First-principles data

At the PBEsol level, WTi2Al3 (#38) (+2.4% strain applied along the [001] axis) shows a density of states within about 0.2 eV of the Fermi energy of 0.699 states/eV per atom, a strain energy of 3.397 meV/atom and a uniaxial normal stress (compression negative) of 2.574 GPa. According to AM05, Ni2CoPb (F-43m) has a total magnetic moment per atom of 0.23 Bohr magnetons per atom. At the HISS+SOC level, Pb3Cd2S5 (#139) shows an electron effective mass m* of 0.21 mₑ. At the PET-MAD-S 1.6 (machine-learned potential) level, WReS2Se2 (#156) (remark: doubtful: it includes the strain energy of another functional's geometry) shows a formation energy of -0.50 eV atom⁻¹. At the optB88-vdW level, Y3ScGeBiSe2 (#6) (using the Y3ScGeBiTe2 cell parameters) shows a density of states within about 0.2 eV of the Fermi energy of 0.345 states/eV per atom. According to Stillinger-Weber (force field), wurtzite cadmium sulfide (#186) (uniaxial [1-100] strain of +1%, laterally clamped) has a strain energy of 0.909 meV/atom and a uniaxial normal stress (compression negative) of 1.166 GPa. At the r2SCAN level, MoCo7 (#187) (remark: doubtful) shows a B0 of 207 GPa. According to MS1, MgGa2S4 (R3m) (remark: doubtful) has a harmonic mean of the directional hole effective masses of 0.898 mₑ. According to r2SCAN+D3(BJ), GaBr2I (#12) has an electron effective mass m* of 1.14 mₑ. According to r2SCAN, Fe5CoNi (#8) has a density of states within about 0.2 eV of the Fermi energy of 0.626 states/eV per atom, a spin polarization P close to the Fermi level of -57.43 % and a maximum local spin moment of 2.893 μB. According to LDA, Ti5Co6Cu (#71) (+3% strain applied along the [001] axis) has a density of states within about 0.4 eV of the Fermi energy of 0.973 states/eV per atom. At the r2SCAN level, URhGa5 (#123) (+0.8% strain applied along the [100] axis) (remark: without LO-TO splitting) shows a highest Γ-point phonon frequency of 253 1/cm. According to PBEsol, BaPbTi2O6 (Amm2) (remark: doubtful) has a harmonic mean of the directional hole effective masses of 0.921 mₑ. At the r2SCAN level, MnPd4Ag (P-1) shows an atomic volume of 15.3 A^3/atom. At the PBEsol level, Pt4NiAl2Ru3 (Amm2) (remark: without LO-TO splitting) shows a highest Γ-point phonon frequency of 338 1/cm. According to SevenNet-l3i5 (machine-learned potential), BaSrPb4O6 (#38) has a formation energy of -1.63 eV atom⁻¹.